{"formula": "Ba4Ca3ScSb4", "sg": "I-42m", "xc": "DFT (PBEsol)", "modulus of rigidity (Hill average) [GPa]": 8.24, "Young's modulus (Voigt–Reuss–Hill average) [GPa]": 22.73, "highest zone-center phonon frequency of the computed cell [cm^-1]": 209.5, "ΔH_mix relative to BaCaSb (P4/nmm) and BaScSb (P4/nmm) [meV/atom]": 26.30, "Hill-averaged Poisson ratio": 0.379}
{"formula": "Hf3Zr2S6Se4", "sg": "P3m1", "xc": "PET-OMat-S+D3(BJ) (machine-learned potential)", "modulus of rigidity (Hill average) [GPa]": 28.20, "Young's modulus (Voigt–Reuss–Hill average) [GPa]": 68.84, "elastic stiffness constant C11 [GPa]": 127.6, "elastic stiffness constant C12 [GPa]": 28.25, "elastic stiffness constant C13 [GPa]": 11.86, "elastic stiffness constant C33 [GPa]": 51.16}
{"formula": "V6WGe", "sg": "Pm-3", "xc": "PET-OMat-S (machine-learned potential)", "modulus of rigidity (Hill average) [GPa]": 65.08, "Young's modulus (Voigt–Reuss–Hill average) [GPa]": 175.2, "elastic stiffness constant C11 [GPa]": 290.0, "elastic stiffness constant C12 [GPa]": 139.4, "elastic stiffness constant C44 [GPa]": 59.02, "Hill-averaged Poisson ratio": 0.346}
{"formula": "ZrV2NbN4", "sg": "P4/mmm", "xc": "SevenNet-0 (machine-learned potential)", "remark": "not the ground state", "modulus of rigidity (Hill average) [GPa]": 54.15, "Young's modulus (Voigt–Reuss–Hill average) [GPa]": 154.1, "elastic stiffness constant C11 [GPa]": 403.8, "elastic stiffness constant C12 [GPa]": 347.3, "elastic stiffness constant C13 [GPa]": 212.4, "elastic stiffness constant C33 [GPa]": 683.5}
{"formula": "Al4GeSiO10", "sg": "Amm2", "xc": "rigid-ion Morse (force field)", "remark": "doubtful: it relaxed to a cell whose proportions differ from the given one's by over 8%", "modulus of rigidity (Hill average) [GPa]": 87.63, "Young's modulus (Voigt–Reuss–Hill average) [GPa]": 229.1, "Hill-averaged Poisson ratio": 0.307, "longitudinal wave speed c_L in a polycrystal [km/s]": 8.888, "S-wave velocity of the polycrystalline material [km/s]": 4.689, "elastic Debye temperature θ_D [K]": 734.4}
{"formula": "FeAu7", "sg": "Fm-3m", "xc": "EAM (force field)", "remark": "not the ground state", "modulus of rigidity (Hill average) [GPa]": 38.71, "Young's modulus (Voigt–Reuss–Hill average) [GPa]": 108.3, "elastic stiffness constant C11 [GPa]": 206.3, "elastic stiffness constant C12 [GPa]": 163.4, "elastic stiffness constant C44 [GPa]": 57.41, "Hill-averaged Poisson ratio": 0.399}
{"formula": "NaAgZnSiTe4", "sg": "I-4", "xc": "PET-OMat-S (machine-learned potential)", "modulus of rigidity (Hill average) [GPa]": 8.60, "Young's modulus (Voigt–Reuss–Hill average) [GPa]": 23.64, "elastic stiffness constant C11 [GPa]": 46.45, "elastic stiffness constant C12 [GPa]": 28.22, "elastic stiffness constant C13 [GPa]": 27.50, "elastic stiffness constant C33 [GPa]": 31.98}
{"formula": "BeZn3SSe3", "sg": "P3m1", "xc": "PET-MAD-S 1.6 (machine-learned potential)", "modulus of rigidity (Hill average) [GPa]": 34.09, "Young's modulus (Voigt–Reuss–Hill average) [GPa]": 87.44, "elastic stiffness constant C11 [GPa]": 112.6, "elastic stiffness constant C12 [GPa]": 46.97, "elastic stiffness constant C13 [GPa]": 35.53, "elastic stiffness constant C33 [GPa]": 142.2}
{"formula": "Nb3Au", "sg": "Pm-3n", "xc": "PET-OMAD-S (machine-learned potential)", "modulus of rigidity (Hill average) [GPa]": 55.25, "Young's modulus (Voigt–Reuss–Hill average) [GPa]": 150.2, "elastic stiffness constant C11 [GPa]": 306.8, "elastic stiffness constant C12 [GPa]": 113.9, "elastic stiffness constant C44 [GPa]": 37.37, "highest zone-center phonon frequency of the computed cell [cm^-1]": 237.3}
{"formula": "SrAgAs", "sg": "P63/mmc", "xc": "DFT (PBEsol)", "modulus of rigidity (Hill average) [GPa]": 35.33, "Young's modulus (Voigt–Reuss–Hill average) [GPa]": 87.65, "elastic stiffness constant C11 [GPa]": 135.2, "elastic stiffness constant C12 [GPa]": 50.44, "elastic stiffness constant C13 [GPa]": 26.70, "elastic stiffness constant C33 [GPa]": 67.64}
{"formula": "zinc-blende MgSe", "sg": "F-43m", "xc": "DFT-LDA", "modulus of rigidity (Hill average) [GPa]": 15.57, "Young's modulus (Voigt–Reuss–Hill average) [GPa]": 42.41, "elastic stiffness constant C11 [GPa]": 62.51, "elastic stiffness constant C12 [GPa]": 45.38, "elastic stiffness constant C44 [GPa]": 23.23}
{"formula": "AgHg2InTe3Se", "sg": "Cm", "xc": "PET-MAD-S 1.6 (machine-learned potential)", "modulus of rigidity (Hill average) [GPa]": 11.32, "Young's modulus (Voigt–Reuss–Hill average) [GPa]": 31.00, "highest zone-center phonon frequency of the computed cell [cm^-1]": 183.9, "ΔH_mix relative to AgHg2InSe4 (I-42m) and AgHg2InTe4 (I-42m) [meV/atom]": 4.494, "Hill-averaged Poisson ratio": 0.370, "longitudinal wave speed c_L in a polycrystal [km/s]": 2.840}
{"formula": "TaNbPd10", "sg": "C2/m", "xc": "PET-OMat-S (machine-learned potential)", "modulus of rigidity (Hill average) [GPa]": 72.89, "Young's modulus (Voigt–Reuss–Hill average) [GPa]": 192.0, "Hill-averaged Poisson ratio": 0.317, "longitudinal wave speed c_L in a polycrystal [km/s]": 4.780, "S-wave velocity of the polycrystalline material [km/s]": 2.475, "elastic Debye temperature θ_D [K]": 330.4}
{"formula": "Cs2AuBr", "sg": "Fm-3m", "xc": "PET-MAD-S 1.6 (machine-learned potential)", "modulus of rigidity (Hill average) [GPa]": 8.25, "Young's modulus (Voigt–Reuss–Hill average) [GPa]": 20.63, "elastic stiffness constant C11 [GPa]": 26.44, "elastic stiffness constant C12 [GPa]": 7.44, "elastic stiffness constant C44 [GPa]": 7.51, "Hill-averaged Poisson ratio": 0.250}
{"formula": "CsNaMgO2", "sg": "C2/c", "xc": "MACE-MPA-0 (machine-learned potential)", "modulus of rigidity (Hill average) [GPa]": 20.93, "Young's modulus (Voigt–Reuss–Hill average) [GPa]": 54.14, "highest zone-center phonon frequency of the computed cell [cm^-1]": 496.4, "Hill-averaged Poisson ratio": 0.293, "longitudinal wave speed c_L in a polycrystal [km/s]": 4.211, "S-wave velocity of the polycrystalline material [km/s]": 2.279}
{"formula": "Al4BP5", "sg": "R3m", "xc": "PET-OMAD-S (machine-learned potential)", "modulus of rigidity (Hill average) [GPa]": 46.26, "Young's modulus (Voigt–Reuss–Hill average) [GPa]": 118.5, "elastic stiffness constant C11 [GPa]": 149.6, "elastic stiffness constant C12 [GPa]": 58.68, "elastic stiffness constant C13 [GPa]": 50.72, "elastic stiffness constant C33 [GPa]": 195.6}
{"formula": "CoFe3Cu", "sg": "P2/m", "xc": "EAM (force field)", "modulus of rigidity (Hill average) [GPa]": 35.28, "Young's modulus (Voigt–Reuss–Hill average) [GPa]": 97.18, "highest zone-center phonon frequency of the computed cell [cm^-1]": 284.9, "Hill-averaged Poisson ratio": 0.377, "longitudinal wave speed c_L in a polycrystal [km/s]": 4.657, "S-wave velocity of the polycrystalline material [km/s]": 2.068}
{"formula": "BaCaSeS", "sg": "P1", "xc": "SevenNet-l3i5 (machine-learned potential)", "modulus of rigidity (Hill average) [GPa]": 21.96, "Young's modulus (Voigt–Reuss–Hill average) [GPa]": 56.40, "highest zone-center phonon frequency of the computed cell [cm^-1]": 210.8, "ΔH_mix relative to BaCaS2 (R-3m) and BaCaSe2 (R-3m) [meV/atom]": 5.506, "Hill-averaged Poisson ratio": 0.284, "longitudinal wave speed c_L in a polycrystal [km/s]": 4.269}
{"formula": "TiNi5", "sg": "Cmmm", "xc": "MEAM (force field)", "modulus of rigidity (Hill average) [GPa]": 92.09, "Young's modulus (Voigt–Reuss–Hill average) [GPa]": 232.7, "Hill-averaged Poisson ratio": 0.264, "longitudinal wave speed c_L in a polycrystal [km/s]": 5.947, "S-wave velocity of the polycrystalline material [km/s]": 3.370, "elastic Debye temperature θ_D [K]": 492.1}
{"formula": "AgGa3As2Se2", "sg": "P-4m2", "xc": "DFT (PBEsol)", "modulus of rigidity (Hill average) [GPa]": 26.98, "Young's modulus (Voigt–Reuss–Hill average) [GPa]": 70.92, "elastic stiffness constant C11 [GPa]": 107.4, "elastic stiffness constant C12 [GPa]": 30.54, "elastic stiffness constant C13 [GPa]": 50.81, "elastic stiffness constant C33 [GPa]": 93.51}
{"formula": "RbGdIn2I6", "sg": "R3", "xc": "MACE-MPA-0 (machine-learned potential)", "modulus of rigidity (Hill average) [GPa]": 1.90, "Young's modulus (Voigt–Reuss–Hill average) [GPa]": 5.29, "elastic stiffness constant C11 [GPa]": 11.90, "elastic stiffness constant C12 [GPa]": 9.60, "elastic stiffness constant C13 [GPa]": 6.27, "elastic stiffness constant C33 [GPa]": 9.10}
{"formula": "ZrRhSb", "sg": "F-43m", "xc": "DFT (PBEsol)", "modulus of rigidity (Hill average) [GPa]": 68.69, "Young's modulus (Voigt–Reuss–Hill average) [GPa]": 179.1, "elastic stiffness constant C11 [GPa]": 239.7, "elastic stiffness constant C12 [GPa]": 108.7, "elastic stiffness constant C44 [GPa]": 70.89}
{"formula": "Y2CuAl", "sg": "Fm-3m", "xc": "PET-OMAD-S (machine-learned potential)", "modulus of rigidity (Hill average) [GPa]": 30.20, "Young's modulus (Voigt–Reuss–Hill average) [GPa]": 78.24, "elastic stiffness constant C11 [GPa]": 86.71, "elastic stiffness constant C12 [GPa]": 52.24, "elastic stiffness constant C44 [GPa]": 43.96, "Hill-averaged Poisson ratio": 0.295}
{"formula": "Hg4Zn2SeTe5", "sg": "Cm", "xc": "DFT (PBEsol)", "modulus of rigidity (Hill average) [GPa]": 16.27, "Young's modulus (Voigt–Reuss–Hill average) [GPa]": 43.58, "Hill-averaged Poisson ratio": 0.339, "longitudinal wave speed c_L in a polycrystal [km/s]": 3.022, "S-wave velocity of the polycrystalline material [km/s]": 1.491, "elastic Debye temperature θ_D [K]": 158.3}